Computed values

crystal & space group & system & functional & ionization potential [eV] \\
\hline
Hf2SnSe6 & P-31m & sheet, 3 layers & HSE06+D3 & 6.36 \\
rubidium lithium fluoride (RbLi₂F₃) & I4/mmm & (100) slab, film thickness 5.8 Å & WC & 6.71 \\
calcium cadmium oxide (Ca₂CdO₃) & P3̄m1 & (101̄0) slab, film thickness 8.8 Å & rSCAN & 3.60 \\
MgCN2 & R-3m & (10-10) surface, 4.7 Å film & DFT-PBEsol & 3.80 \\